At the ωB97X-D3(BJ) level, the transition state of the gas-phase protolysis WOF4 + CH3CH(CH3)OH → WO(CH3CH(CH3)O)F3 + HF (singlet path) shows a W-F distance (breaking bond) of 2.22 Å, a W-F Mayer bond order (breaking bond) of 0.39, a H-O distance (breaking bond) of 1.20 Å, a H-O Mayer bond order (breaking bond) of 0.46, a W-O distance (forming bond) of 2.01 Å and a W-O Mayer bond order (forming bond) of 0.75. At the ωB97X-V level, the product complex of the gas-phase ligand exchange WH(O)F3 + AlH3 → WH2(O)F2 + AlH2F (singlet) shows a W-F distance (bond that the reaction breaks) of 3.88 Å, a W-F Mayer bond order (bond that the reaction breaks) of 0.00, a Al-H distance (bond that the reaction breaks) of 3.63 Å, a Al-H Mayer bond order (bond that the reaction breaks) of 0.00, a W-H distance (bond that the reaction forms) of 1.68 Å and a W-H Mayer bond order (bond that the reaction forms) of 0.91. At the ωB97X-D3(BJ) level, the initial complex formed between W(OH)2F4 and H2O in the gas phase before protolytic cleavage to W(OH)3F3 and HF (2S+1 = 1) shows a W-F distance (bond that the reaction breaks) of 1.90 Å, a W-F Mayer bond order (bond that the reaction breaks) of 0.90, a H-O distance (bond that the reaction breaks) of 0.97 Å, a H-O Mayer bond order (bond that the reaction breaks) of 0.97, a W-O distance (bond that the reaction forms) of 3.76 Å and a W-O Mayer bond order (bond that the reaction forms) of 0.03. At the ωB97X-D3(BJ) level, the association complex formed by WH$_{3}$F$_{3}$ and BH$_{3}$ in the gas phase before they exchange ligands to yield WH$_{4}$F$_{2}$ and BH$_{2}$F (S = 0) shows a W-F distance (bond that the reaction breaks) of 1.82 Å, a W-F Mayer bond order (bond that the reaction breaks) of 1.17, a B-H distance (bond that the reaction breaks) of 1.28 Å, a B-H Mayer bond order (bond that the reaction breaks) of 0.66, a W-H distance (bond that the reaction forms) of 2.03 Å and a W-H Mayer bond order (bond that the reaction forms) of 0.23.